Calculated properties

1. MgZn2N2 (space group P-3m1): DFT-HSE06 calculated least direct gap 1.45 eV, calculated band gap with spin-orbit coupling 1.44 eV
2. La8Mg2Zn (space group C2/m): DFT-r2SCAN unscreened plasma energy of free electrons 2.43 eV, least unscreened plasma energy over polarisations 2.16 eV, lowest plasmon 10.48 eV, plasmonic quality −ε1/ε2 at 633 nm 0.59, sunlight absorbed by an opaque piece 32 %, daylight through a 10 nm film 22 %
3. Na2Fe3Cl8 (space group R-3): r²SCAN+U electron mass (in the ab plane) 4.5 m_e
4. Cs2KBO3 (space group C2): DFT-r2SCAN nearest neighbours (B–O) 1.39 Å, nearest neighbours (K–O) 2.61 Å, nearest neighbours (Cs–O) 2.88 Å
5. Na2GdOsO6 (space group C2/m): DFT-HSE06 calculated least direct gap 0.91 eV
6. Mn2ScO5 (space group Pbam): r²SCAN+U shifted to the HSE06 gap onset of direct absorption at 1 per μm 3.59 eV, calculated onset above band gap 0.55 eV, onset of direct absorption at 10 per μm 4.30 eV, direct absorption at 589 nm 0.00 per μm, efficiency of an ideal solar cell 0.5 μm thick by direct absorption 1.1 %
7. Fe4OF6 (space group P4_2/nmc): r²SCAN+U bulk over shear modulus 3.32, longitudinal sound speed 6.11 km/s, transverse sound speed 2.83 km/s, mean sound speed 3.19 km/s, Debye temperature 423 K, minimum lattice thermal conductivity 1.3 W/(m K)
8. LaAuZn2Ga (space group Imm2): DFT-r2SCAN interband ε2 (0.5 eV) 62, interband ε2 (0.75 eV) 49, interband ε2 (1 eV) 33, interband ε2 (1.25 eV) 23, interband ε2 (1.5 eV) 17, interband ε2 (2 eV) 16